Simulation summary

Q: What does r²SCAN give for Ca3NiCu2Al6 (space group R-3m) (remark: metallic, and in good metals electrons carry most of the heat)?
A: The bulk over shear modulus is 1.41, the longitudinal sound speed is 6.57 km/s, the transverse sound speed is 3.97 km/s, the mean sound speed is 4.39 km/s, the Debye temperature is 497 K and the minimum lattice thermal conductivity is 1.2 W/(m K).